We ran optB88-vdW//rev-vdW-DF2 on *CH₃OH → *CH₂OH + *H on (CH₃)₃CN*-precovered Mo(321), 3.0 (CH₃)₃CN* nm⁻² (1.67 nm² cell) (remark: the same calculation in rev-vdW-DF2 missed its lab check on clean surfaces' barriers; the layer has a lower arrangement that the search missed; the layer rearranges into a higher form than its reference, and a lower one may exist; the search may have missed a lower arrangement of the layer; the clean surface's cell may differ in width) and found that its transition-state energy relative to that on the clean surface, both referenced to the gas phase is 0.30 eV.

We ran rev-vdW-DF2 on the reaction Ir(C2H4)2(Cp)* → Ir(C2H4)(Cp)* + C2H4* on Ir(211) precovered with 7.7 CO per nm² (1.82 nm² cell) (remark: this method missed its lab check on clean surfaces' barriers; the clean surface was searched harder than the layer; it binds differently on the clean surface; the clean surface's value is doubtful) and found that its transition-state energy relative to that on the clean surface, both referenced to the gas phase is 2.97 eV.

We ran r²SCAN+rVV10//rev-vdW-DF2 on the reaction Ru(tmm)(CO)3* → Ru(tmm)(CO)2* + CO* on Ru(10-15) precovered with 8.9 CO per nm² (1.69 nm² cell, tmm: trimethylenemethane) (remark: the same calculation in rev-vdW-DF2 missed its lab check on clean surfaces' barriers; the clean surface's value is doubtful) and found that its transition-state energy relative to that on the clean surface, both referenced to the gas phase is 1.76 eV.

When the decomposition of N₂O* to NO* + N* over Rh(111) in the presence of coadsorbed cyclopentadienyl (Cp) at 1.9 nm⁻² (1.57 nm² cell) is calculated with optB88-vdW//rev-vdW-DF2 (remark: the same calculation in rev-vdW-DF2 missed its lab check on clean surfaces' barriers; the clean surface's cell may differ in width), the transition-state energy relative to that on the clean surface, both referenced to the gas phase is -0.07 eV.

We ran rev-vdW-DF2 on the step Si₂H₆* + Br* → SiH₃SiH₂* + HBr* on Si-terminated NbSi₂(101̄2) at a pre-existing Br coverage of 6.5 per nm² (1.53 nm² cell) (remark: this method missed its lab check on clean surfaces' barriers; the barrier may be too high, as the path starts above the reactants' lowest state; the surface itself rearranges; the layer rearranges into a higher form than its reference, and a lower one may exist; it binds differently on the clean surface; the clean surface's value is doubtful) and found that its transition-state energy relative to that on the clean surface, both referenced to the gas phase is 2.03 eV.